* Ag₂MgSiS₄ (#121): r2SCAN meta-GGA static k value 7.7
* Sr₃Hf₂TiO₉ (#164), p-type transport: r²SCAN with spin–orbit coupling (PF/τ)_max (300 K) 32 ×10¹⁰ W/(m K² s), (PF/τ)_max (600 K) 60 ×10¹⁰ W/(m K² s), (PF/τ)_max (900 K) 77 ×10¹⁰ W/(m K² s)
* ferric selenite (#176), calculated at 300 K: r²SCAN+U median group speed of heat-carrying modes in the direction of poorest heat conduction 1.4 km s⁻¹, median phonon scattering time for heat-carrying modes in the direction of poorest heat conduction 18 ps
* FeAlF₆ (#148): r²SCAN+U enthalpy of formation -3.25 eV atom⁻¹
* SrPtIrO₆ (#149): r2SCAN meta-GGA enthalpy of formation -1.31 eV atom⁻¹
* HfVBr₆ (#162), calculated at 600 K: r²SCAN+U+rVV10 percentage ratio of third-order to harmonic forces under classical thermal sampling 28, percentage contribution of four-phonon processes to the scattering of heat-carrying phonons 36, tunnelling contribution as a percentage of thermal conductivity 8
* InGa7N8 (Cm): r2SCAN meta-GGA (remark: without LO-TO splitting) top zone-centre optical mode 694 cm-1
* 6H-perovskite Ba₃NiRu₂O₉: r²SCAN+U Ba-projected mean phonon frequency 101 cm-1, Ni-projected mean phonon frequency 204 cm-1, Ru-projected mean phonon frequency 261 cm-1, O-projected mean phonon frequency 393 cm-1
* Al₅O₆(BO₃) (#36), calculated at 300 K: r2SCAN meta-GGA heat-carrier mean free path (median) 72 nm, median vg (heat carriers) 5.0 km s⁻¹, median heat-carrier lifetime 13 ps
* Sb(SeO₃)F (#11), p-type transport: HSE06 with spin–orbit coupling thermopower at 900 K for a doping level of 1e+18 cm⁻³ 795 μV/K, thermopower at 900 K for a doping level of 1e+19 cm⁻³ 596 μV/K, thermopower at 900 K for a doping level of 1e+20 cm⁻³ 399 μV/K, thermopower at 900 K for a doping level of 1e+21 cm⁻³ 206 μV/K
* Hg2Ge2As3P (C2): r²SCAN+rVV10 Hg-projected mean phonon frequency 63 cm-1, Ge-projected mean phonon frequency 184 cm-1, As-projected mean phonon frequency 176 cm-1, P-projected mean phonon frequency 291 cm-1
* Mg₂PdO₄ (#74), calculated at 600 K: r2SCAN meta-GGA κL 17 W/mK, lattice thermal conductivity κ_pure of isotopically pure material 17 W/mK, phonon thermal conductivity κph in grains of size 100 nm 10 W/mK, lattice thermal diffusivity 4.8 mm²/s, heat capacity at constant volume (Cv) 3.48 MJ/(m³ K), heat-capacity-weighted anharmonic phonon linewidth as a percentage of frequency 1.5
* calcium tin oxide (#74): HSE06 hybrid DFT high-frequency dielectric constant 3.72, index of refraction 1.93, birefringence 0.017, normal-incidence reflectivity from ε∞ 0.100, αe 7.10 Å³ per formula unit
* AgIn₅Se₈ (#111), electron carriers: r²SCAN with spin–orbit coupling (remark: The undoped crystal's own electrons and holes change the coefficient by 10 μV/K or more up to 10¹⁸ per cm³ at 900 K, and the second set's often at heavier doping and lower temperature too. Those values hang on the gap, and on giving electrons and holes the same relaxation time. r2SCAN usually makes a gap too narrow. HSE06 gives these bands a gap of 1.19 eV) (PF/τ)_max (300 K) 1.4 ×10¹⁰ W/(m K² s), (PF/τ)_max (600 K) 3.8 ×10¹⁰ W/(m K² s), (PF/τ)_max (900 K) 6.9 ×10¹⁰ W/(m K² s)
* AgCuIn2S4 (I-42m), electrons: r²SCAN with spin–orbit coupling (remark: The undoped crystal's own electrons and holes change the coefficient by 10 μV/K or more up to 10¹⁸ per cm³ at 600 K and up to 10¹⁹ at 900 K, and the second set's often at heavier doping and lower temperature too. Those values hang on the gap, and on giving electrons and holes the same relaxation time. r2SCAN usually makes a gap too narrow. HSE06 gives these bands a gap of 1.09 eV) maximum power factor divided by relaxation time at 900 K with a Seebeck coefficient magnitude of at least 100 μV/K 6.2 ×10¹⁰ W/(m K² s)
* double perovskite Sr₂GdSbO₆: r2SCAN meta-GGA net magnetization 0.00 μB per atom
* trirutile LiFe₂F₆ (#102), calculated at 300 K: r²SCAN+U phonon frequency below which 50% of the heat is carried 70 cm-1, phonon frequency below which 90% of the heat is carried 171 cm-1
* KAgSe (P4/nmm): HSE06 with spin–orbit coupling intrinsic carrier concentration at 900 K 1.1e+16 cm⁻³
* KPrTe2 (R-3m): r²SCAN+rVV10 dNN(Pr–Te) 3.21 angstrom, dNN(K–Te) 3.50 angstrom
* Ca2TeF2 (I4/mmm), at 600 K: r2SCAN meta-GGA a-axis lattice thermal conductivity 2.1 W/mK, lattice thermal conductivity κl in the b direction 2.1 W/mK, c-axis lattice thermal conductivity 1.5 W/mK
* ordered Mg₀.₅Cd₀.₅Se (#115): r²SCAN+rVV10 and r²SCAN (remark: signs depend on the cell's orientation) piezoelectric matrix element d15 (strain-charge form) -9.8 pC/N, piezoelectric matrix element d31 (strain-charge form) -5.4 pC/N
* Mg₂HfO₄ (#227), p-type transport: r²SCAN with spin–orbit coupling thermopower at 900 K for a doping level of 1e+18 cm⁻³ 870 μV/K, thermopower at 900 K for a doping level of 1e+19 cm⁻³ 672 μV/K, thermopower at 900 K for a doping level of 1e+20 cm⁻³ 474 μV/K, thermopower at 900 K for a doping level of 1e+21 cm⁻³ 276 μV/K
* Ag2CdGeTe4 (I-4), at 300 K: r²SCAN+rVV10 heat-carrier mean free path (median) 32 nm, median vg (heat carriers) 1.5 km s⁻¹, median heat-carrier lifetime 17 ps
* Ti₃TaC₄ (#221): PBEsol with spin–orbit coupling electron-phonon coupling strength 0.37, proportion of the total e-ph coupling strength λ carried by the three lowest-lying branches 19 %, superconducting Tc 0.35 K, anisotropic Tc 0.41 K, Tc (McMillan) 0.43 K, Allen–Dynes Tc 0.44 K
* CdBeS₂ (#26): r2SCAN meta-GGA k²_max (thickness-shear mode) 1.3 %, largest thin-film piezoelectric coefficient e31,f 0.30 C/m², maximum energy harvesting figure of merit 1.2 GPa
* C8H4CuN4NiS4 (P42/mmc): r²SCAN+rVV10 Cu-projected mean phonon frequency 197 cm-1, Ni-projected mean phonon frequency 237 cm-1, C-projected mean phonon frequency 850 cm-1, N-projected mean phonon frequency 731 cm-1, H-projected mean phonon frequency 1670 cm-1, S-projected mean phonon frequency 287 cm-1
* LaRuGe3 (I4mm): r2SCAN meta-GGA critical temperature for superconductivity with Coulomb parameter μ* = 0.10 0.43 K, critical temperature for superconductivity with Coulomb parameter μ* = 0.16 0.00 K
* MoP₂O₈ (#18), electron carriers: HSE06 with spin–orbit coupling (remark: The electrons are so heavy that they may hop rather than move in bands, which the calculation assumes) thermopower at 600 K for a doping level of 1e+18 cm⁻³ -794 μV/K, thermopower at 600 K for a doping level of 1e+19 cm⁻³ -596 μV/K, thermopower at 600 K for a doping level of 1e+20 cm⁻³ -397 μV/K, thermopower at 600 K for a doping level of 1e+21 cm⁻³ -197 μV/K
* Ag₂Cu₂TeO₆ (#12), calculated at 300 K: r2SCAN meta-GGA intragranular κ_lat along the a axis (grain size 100 nm) 3.1 W/mK, single-grain lattice thermal conductivity κl (b axis, 100 nm grain) 5.5 W/mK, single-grain lattice thermal conductivity κl (c axis, 100 nm grain) 4.1 W/mK
* thallium(I) formate (#52), electron carriers: r²SCAN with spin–orbit coupling (PF/τ)_max (300 K) 6.4 ×10¹⁰ W/(m K² s), (PF/τ)_max (600 K) 16 ×10¹⁰ W/(m K² s), (PF/τ)_max (900 K) 24 ×10¹⁰ W/(m K² s)
* CsBiO2 (C2/c): r2SCAN meta-GGA square root of the a-axis mean-square displacement of O at 298 K 0.137 angstrom, b-axis RMS displacement of O at 298 K 0.211 angstrom, root-mean-square displacement of oxygen along the c axis at 298 K 0.115 angstrom
* Y₂Si₄CN₆ (#14): r2SCAN meta-GGA ν of the strongest IR band 777 cm-1, intensity of the strongest IR band 2715 km/mol, sum of infrared (IR) band intensities 17406 km/mol, ωLO,max 1035 cm-1